Computed values

Calculations on a Tc-for-Sn substitution in tetragonal rutile SnO2 (ground-state structure at each charge state q) with r²SCAN (remark: not checked against measurements) yield a transition level above valence band (+2/+1) of 0.32 eV, a pressure coefficient of the transition level's height above the valence band (+2/+1) of 3 meV/GPa and a pressure coefficient of the transition level's depth below the conduction band (+2/+1) of 50 meV/GPa.
Calculations on an intermediate in the gas-phase exchange of ligands between TaF5 and Ga(CH3)3 to give Ta(CH3)F4 and Ga(CH3)2F (on the singlet surface, new bonds made with the old ones still present) with r²SCAN-D4//ωB97X-D3(BJ) (remark: not checked against measurements) yield an enthalpy at 298 K relative to the separated reactants of -63.3 kJ/mol.
Calculations on an O atom (bonded to 1 In, 1 Ga and 1 Zn; 3.23 Å from the defect) at an O vacancy (charge 0; the missing O was bonded to 1 In and 2 Zn; nearest metals Zn at 1.7 Å, Zn at 1.8 Å, In at 1.8 Å, In at 3.2 Å and Ga at 3.5 Å) in amorphous multicomponent oxide with In, Ga and Zn cations in a mole ratio of 3:1:2 with LAK on r²SCAN geometries (remark: such values missed their lab check; a learned potential made the glass; the sign means little, as η is near 1) yield a quadrupole coupling C_Q of ¹⁷O of 5.06 MHz.
With PBEsol, we obtain for ZrAl3 [I4/mmm, No. 139] (D0₂₃ type, shear strain on (001) along [110], other five stress components kept at zero) a true shear stress (at 19% shear strain) of 12.7 GPa, a true shear stress (at 21% shear strain) of 12.4 GPa and a true shear stress (at 24.5% shear strain) of 11.2 GPa.